First-principles data

DFT-r2SCAN gives Rb2KNpF8 [I-4m2] a formation energy of -3.39 eV/atom.

DFT-r2SCAN predicts that TiCuSi [Pnma] has a plasma frequency of 2.66 eV, a rms Fermi velocity of 2.55 ×10⁵ m/s, a resistivity times mean free path of 18.7 ×10⁻¹⁶ Ω m², a lowest plasma frequency of 2.29 eV, a highest plasma frequency of 3.20 eV and a resistivity times mean free path along best axis of 13.2 ×10⁻¹⁶ Ω m².

DFT-r2SCAN predicts that ScPt4 [Imma] has a calculated band gap with spin-orbit coupling of 0.00 eV.

DFT-r2SCAN gives HfNbB2 [Amm2] a calculated band gap with spin-orbit coupling of 0.00 eV.

DFT-HSE06 gives Bi3CrSe6 [P2_1/m] a calculated band gap of 0.78 eV.

r2SCAN+rVV10 gives La4As3S [Cmmm] an interband ε2 (0.5 eV) of 1.2, an interband ε2 (0.75 eV) of 0.40, an interband ε2 (1 eV) of 0.25, an interband ε2 (1.25 eV) of 0.35, an interband ε2 (1.5 eV) of 1.4 and an interband ε2 (2 eV) of 6.1.

DFT-r2SCAN gives Y4Mg3Ir [P4/mmm] an absorption of a small sphere in water (400 to 700 nm) of 21 μm²/μm³ and an absorption of a small sphere in water (700 to 1350 nm) of 7.5 μm²/μm³.

r2SCAN+rVV10 gives C2H3ON5 [P2_1/m] a hole mass (along c) of 2.8 m_e, a hole mass (along b) of 11 m_e and a hole mass (normal to the bc plane) of 37 m_e.

DFT-r2SCAN predicts that potassium hexafluorohafnate (K2HfF6) [Fm-3m] has a field gradient Vzz (K) of 0.00 ×10²¹ V/m², a field gradient Vzz (Hf) of 0.00 ×10²¹ V/m², a field gradient Vzz (F) of 0.59 ×10²¹ V/m² and a field gradient's asymmetry (F) of 0.00.

DFT-r2SCAN predicts that Zr4SiC2 [Cmcm] has an interband ε2 (0.5 eV) of 40, an interband ε2 (0.75 eV) of 24, an interband ε2 (1 eV) of 25, an interband ε2 (1.25 eV) of 21, an interband ε2 (1.5 eV) of 16 and an interband ε2 (2 eV) of 15.

DFT-r2SCAN predicts that NbCo2Ni [P4/mmm] has a site moments (Nb) of -0.26 μB, a site moments (Co) of 0.68 μB and a site moments (Ni) of 0.09 μB.

DFT-r2SCAN predicts that VWCr2 [P4/mmm] has a plasma frequency of 5.96 eV, a rms Fermi velocity of 6.06 ×10⁵ m/s, a resistivity times mean free path of 9.32 ×10⁻¹⁶ Ω m², a lowest plasma frequency of 5.94 eV, a highest plasma frequency of 6.01 eV and a resistivity times mean free path along best axis of 9.18 ×10⁻¹⁶ Ω m².

DFT-r2SCAN predicts that K2BaPa2O7 [I4/mmm] has a r2SCAN gap without the coupling of 3.52 eV.

DFT-r2SCAN gives Sc12Co6Ag [Im-3] a mean Bader charge (Co) of -1.88 e and a mean Bader charge (Ag) of -2.33 e.

DFT-r2SCAN gives Pd4AgZn5 [P4/mmm] a mean Bader basin volume (Pd) of 16.7 Å³, a mean Bader basin volume (Ag) of 17.7 Å³ and a mean Bader basin volume (Zn) of 11.6 Å³.

DFT-r2SCAN gives Ca3Au8Si3 [C2/m] an elastic constant (C46) of -3.3 GPa.

DFT-r2SCAN gives ZrPt5Si [P4/mmm] a mean interband ε2 from 800 to 2500 nm of 16.

r2SCAN+rVV10 gives C34H32N4O8Zn2 [P-1] an energy above hull of 169 meV/atom, a cohesive energy of 5.04 eV/atom and a density of 1.71 g/cm³.

r2SCAN+rVV10 predicts that Fr6I5Cl [C2/m] has a volume of 56.8 Å³/atom.

DFT-r2SCAN gives Y2CuAg3 [P4mm] a permittivity at 633 nm (ε1) of 3.0 and a permittivity at 633 nm (ε2) of 17.

DFT-r2SCAN predicts that Pd2Se3 [R-3c] has a unscreened plasma energy of free electrons of 3.66 eV, a least unscreened plasma energy over polarisations of 3.59 eV, a lowest plasmon of 19.42 eV, a plasmonic quality −ε1/ε2 at 633 nm of 0.07, a sunlight absorbed by an opaque piece of 37 % and a daylight through a 10 nm film of 21 %.

DFT-r2SCAN gives Sr2MnZrS5 [Cmc2_1] an electrons per atom (filled shells, Mn 3d) of 5.3, a band centre from the valence band top (filled shells, Mn 3d) of -2.18 eV, an electrons per atom (filled shells, Zr 4d) of 2.6, an electrons per atom (filled shells, S 3p) of 5.1 and a band centre from the valence band top (filled shells, S 3p) of -2.36 eV.

DFT-r2SCAN gives PuPoO4 [I41/amd] a formation energy of -2.29 eV/atom.

DFT-r2SCAN gives YIrH5 [Immm] a nearest neighbours (Ir–H) of 1.66 Å and a nearest neighbours (Y–H) of 2.34 Å.

DFT-r2SCAN gives ThIn [Pbcm] a reflectance (450 nm) of 58 %, a reflectance (550 nm) of 63 %, a reflectance (633 nm) of 62 % and a reflectance (650 nm) of 62 %.

r2SCAN+rVV10 gives AgGe2Te4 [P-42m] a wavelength (dip in reflectance) of 480 nm and a reflectance (dip in reflectance) of 27 %.

r2SCAN+U+rVV10 predicts that CsCa3Cu4Cl12 [R32] has an electrons per atom (filled shells, Cs 5p) of 6.0, a band centre from the Fermi level (filled shells, Cs 5p) of -6.95 eV, an electrons per atom (filled shells, Cu 3d) of 9.7, a band centre from the Fermi level (filled shells, Cu 3d) of -1.88 eV, an electrons per atom (filled shells, Cl 3p) of 5.7 and a band centre from the Fermi level (filled shells, Cl 3p) of -2.83 eV.

DFT-r2SCAN gives Ca3Rh2Ga3 [Pnma] a field gradient Vzz (Rh) of -4.27 ×10²¹ V/m² and a field gradient's asymmetry (Rh) of 0.59.

DFT-r2SCAN gives SmCoIn5 [P4/mmm] a formation energy of -0.34 eV/atom.

DFT-r2SCAN gives the 151Eu Mössbauer parameters of EuRh2 [Fd-3m] an isomer shift against EuF3 (Eu) of -3.4 mm/s and a quadrupole coupling (Eu) of 0.00 mm/s.

r2SCAN+rVV10 predicts that Cs2Li2TiS4 [P4_2/mcm] has a hole mass (in the ab plane) of 1.6 m_e and a hole mass (along c) of 1.3 m_e.

DFT-r2SCAN gives FrAsBrF3 [C2/m] a mean Bader basin volume (Fr) of 42.8 Å³, a mean Bader basin volume (As) of 15.8 Å³, a mean Bader basin volume (Br) of 41.5 Å³ and a mean Bader basin volume (F) of 15.6 Å³.